DFT results

At the r2SCAN+rVV10 level, the ZnO(10-10)/monoclinic HfO$_2$(10-1) interface shows a work of separation of 1.83 J/m², a shortest distance across of 1.99 Å and an interface dipole of -0.39 eV.

At the r2SCAN+rVV10 level, the tetragonal YSi$_2$(001)/SrHfO$_3$(010) interface (remark: this method failed a lab check: work of separation) shows a work of separation of 1.28 J/m².

At the r2SCAN+rVV10 level, Pnnm CaCl2(010) on Pbca ZnSb(010) shows a work of separation of 0.26 J/m², a shortest distance across of 2.47 Å and an interface dipole of 0.61 eV.

According to r2SCAN+rVV10, the Y$_3$GaO$_6$(110)/MnS(100) interface has a work of separation of 1.00 J/m², a shortest distance across of 2.13 Å and an interface dipole of -1.59 eV.